Within rev-vdW-DF2, the reaction HCOOH* → HCOO* + H* on Ru(0001) precovered with 1.9 chd per nm² (1.59 nm² cell, chd: 1,3-cyclohexadiene) is found to have a breaking O-H bond distance at the TS of 1.34 Å, a magnitude of the TS imaginary frequency with the slab atoms held fixed of 1048 1/cm, a q_ads(TS), net Bader charge of -0.42 e and a change in forward activation energy on including zero-point energy of -0.17 eV.
CH3CH(CH3)OH* → CH3CH(CH3)O* + H* on acac-precovered Mo(110) (2.3 acac/nm²) (1.75 nm² cell, acac: acetylacetonate) was studied in rev-vdW-DF2 (remark: the layer has a lower arrangement that the search missed), where its breaking O-H bond distance at the TS equals 1.21 Å, its magnitude of the TS imaginary frequency with the slab atoms held fixed equals 1228 1/cm, its q_ads(TS), net Bader charge equals -0.33 e and its change in forward activation energy on including zero-point energy equals -0.19 eV.
Within rev-vdW-DF2, CH3C(CH3)OH(ads) → CH3C(CH3)O(ads) + H(ads) on the Pt(111) surface is found to have a breaking O-H bond distance at the TS of 1.58 Å, a magnitude of the TS imaginary frequency with the slab atoms held fixed of 479 1/cm, a q_ads(TS), net Bader charge of -0.01 e and a change in forward activation energy on including zero-point energy of -0.17 eV.
Within rev-vdW-DF2, the surface reaction CF2C(OH)CHC(CF3)OH* → CF3C(O)CHC(CF2)OH* + H* over η2-CuAl(001) (Al/Cu termination, b < c < a setting) is found to have a breaking O-H bond distance at the TS of 1.36 Å, a magnitude of the TS imaginary frequency with the slab atoms held fixed of 1141 1/cm, a q_ads(TS), net Bader charge of -2.24 e and a change in forward activation energy on including zero-point energy of -0.20 eV.
CH3CH(CH3)OH(a) → CH3CH(CH3)O(a) + H(a) on the Ir(111) surface with a preadsorbed chlorine density of 7.8 atoms/nm² (1.03 nm² cell) was studied in rev-vdW-DF2 (remark: the barrier may be too high, as the path starts above the reactants' lowest state; the search may have missed a lower arrangement of the layer), where its breaking O-H bond distance at the TS equals 1.49 Å, its magnitude of the TS imaginary frequency with the slab atoms held fixed equals 621 1/cm, its q_ads(TS), net Bader charge equals -0.10 e and its change in forward activation energy on including zero-point energy equals -0.20 eV.
the reaction H2O* → OH* + H* on Si-terminated HfSi(210) (axes b < c < a) was studied in rev-vdW-DF2, where its breaking O-H bond distance at the TS equals 1.37 Å, its magnitude of the TS imaginary frequency with the slab atoms held fixed equals 1119 1/cm, its q_ads(TS), net Bader charge equals -0.53 e and its change in forward activation energy on including zero-point energy equals -0.19 eV.
MoO(OH)Br2* → MoO2Br2* + H* on the Si-terminated Mo5Si3(110) surface was studied in rev-vdW-DF2 (remark: the barrier may be too low, as DFT didn't follow the whole path), where its breaking O-H bond distance at the TS equals 1.44 Å, its magnitude of the TS imaginary frequency with the slab atoms held fixed equals 1260 1/cm, its q_ads(TS), net Bader charge equals -2.14 e and its change in forward activation energy on including zero-point energy equals -0.17 eV.